Compound; Space group; Functional; Remark; Highest Γ-point phonon frequency [cm-1]
CoSnAl2; Cmcm; HSE06; without LO-TO splitting; 340
Hf2AlC MAX phase; P6_3/mmc; PET-MAD-S 1.6 (machine-learned potential); without LO-TO splitting; 603